DFT results

Crystal; Symmetry; Theory; Result
C15H13Cl3N3NdO; P-1; r2SCAN+rVV10; "m_h at 17° to [100] 1.6 m₀; m_h* (20° from b) 4.6 m₀; hole mass m_h at 18 degrees from [111] 17 m₀"
Ba2MnHfSe5; No. 36; r2SCAN+rVV10; "m_h* (∥ c) 2.6 m₀; hole effective mass along b 3.6 m₀; hole effective mass along the a axis 10 m₀"
Sr8Bi4OF2; I4/mmm; r2SCAN+rVV10; "valence-band hole effective mass within the ab plane 0.29 m₀; m_h* (∥ c) 8.8 m₀"
NaRaPS4; No. 11; r2SCAN+rVV10; "hole effective mass along b 0.52 m₀; hole mass m_h at 20 degrees from [10−1] 2.2 m₀; hole mass m_h at 5 degrees from [101] 11 m₀"
Ca3(PO4)2 (TCP); No. 14; r2SCAN; "hole effective mass along the a axis 4.3 m₀; effective hole mass along the ab-plane normal 29 m₀; hole effective mass along b 33 m₀"
ordered Hg0.5Cd0.5S; No. 166; r2SCAN+rVV10; "valence-band hole effective mass within the ab plane 0.80 m₀; m_h* (∥ c) 0.59 m₀"
langasite-type BNGS; -; r2SCAN; "valence-band hole effective mass within the ab plane 18 m₀; m_h* (∥ c) 2.3 m₀"
CdReO4F; C2/m; r2SCAN; "hole effective mass along the a axis 1.4 m₀; hole effective mass along b 9.0 m₀; effective hole mass along the ab-plane normal 25 m₀"
Li3CaCrN3; No. 148; r2SCAN; valence-band hole effective mass within the ab plane 7.2 m₀
AlPSe4; No. 16; r2SCAN+rVV10; "hole effective mass along the a axis 0.87 m₀; hole effective mass along b 2.0 m₀; m_h* (∥ c) 2.7 m₀"
KAgPuS3; No. 63; r2SCAN+rVV10; "m_h* (∥ c) 0.68 m₀; hole effective mass along the a axis 3.5 m₀"
IrH2Br6; No. 15; r2SCAN+rVV10; "effective mass of holes at 12° to the c-axis 1.5 m₀; hole effective mass m_h* at 12° from the (100) normal 5.7 m₀; hole effective mass along b 10 m₀"
BaPr2Ti3O10; No. 63; r2SCAN; "hole effective mass along the a axis 0.72 m₀; m_h* (∥ c) 5.8 m₀"
Cs2SnIBr5; No. 107; r2SCAN+rVV10; "valence-band hole effective mass within the ab plane 2.1 m₀; m_h* (∥ c) 0.83 m₀"
SrZrF6; Cmme; r2SCAN; "hole effective mass along the a axis 2.3 m₀; m_h* (∥ c) 4.8 m₀; hole effective mass along b 7.7 m₀"
RbOsHBr6; P1; r2SCAN+rVV10; "hole effective mass m_h* at 5° from the (100) normal 3.3 m₀; m_h* (14° from b) 4.4 m₀; effective mass of holes at 12° to the c-axis 18 m₀"
Na3Cr2TiTe6; No. 12; r2SCAN+rVV10; "m_h at 12° to [100] 0.43 m₀; hole effective mass along b 1.9 m₀; hole effective mass at 12° from the normal to the ab plane 3.0 m₀"
Cs4OsO6; No. 167; r2SCAN; "valence-band hole effective mass within the ab plane 14 m₀; m_h* (∥ c) 6.2 m₀"
KLiYCl5; No. 15; r2SCAN+rVV10; "hole effective mass m_h* at 6° from the (100) normal 4.0 m₀; hole effective mass along b 4.7 m₀; effective mass of holes at 6° to the c-axis 8.4 m₀"
Sr3LaTa3O12; No. 160; r2SCAN; "valence-band hole effective mass within the ab plane 3.2 m₀; m_h* (∥ c) 4.0 m₀"
Tl3IBr2; P-3m1; r2SCAN+rVV10; "valence-band hole effective mass within the ab plane 0.41 m₀; m_h* (∥ c) 0.44 m₀"
LiAcCl4; No. 88; r2SCAN+rVV10; "valence-band hole effective mass within the ab plane 5.7 m₀; m_h* (∥ c) 7.9 m₀"
Sr2AuP; No. 11; r2SCAN+rVV10; "effective mass of holes at 8° to the c-axis 0.65 m₀; hole effective mass m_h* at 8° from the (100) normal 1.1 m₀; hole effective mass along b 1.1 m₀"
TeSe; No. 1; r2SCAN+rVV10; "hole effective mass at 31° from the normal to the ab plane 0.18 m₀; hole effective mass m_h* at 33° from the b* axis 0.37 m₀; m_h at 32° to [100] 0.48 m₀"
C17H15ClO2S; P-1; r2SCAN+rVV10; "m_h* (14° from b) 6.9 m₀; hole effective mass m_h* at 18° from the (100) normal 8.6 m₀"
C9H15GdO12; No. 9; r2SCAN+rVV10; m_h* (∥ c) 1.1 m₀
Na7O2At3; I4/mmm; r2SCAN; "valence-band hole effective mass within the ab plane 4.6 m₀; m_h* (∥ c) 16 m₀"
LaY3Sc4O12; No. 6; r2SCAN; "hole effective mass along b 1.0 m₀; effective mass of holes at 15° to the c-axis 4.0 m₀; hole effective mass m_h* at 15° from the (100) normal 4.6 m₀"
Sr3CaN2Cl2; No. 8; r2SCAN; "hole effective mass along b 9.8 m₀; effective mass of holes at 3° to the c-axis 10 m₀"
BaSrBe2Cl8; R-3; r2SCAN+rVV10; "valence-band hole effective mass within the ab plane 5.3 m₀; m_h* (∥ c) 7.0 m₀"
FrGa3Cl8; No. 12; r2SCAN+rVV10; "hole effective mass along b 2.6 m₀; hole effective mass along the a axis 12 m₀"
C8H6AgNO2; No. 14; r2SCAN+rVV10; "hole effective mass along b 4.8 m₀; m_h* (∥ c) 5.6 m₀"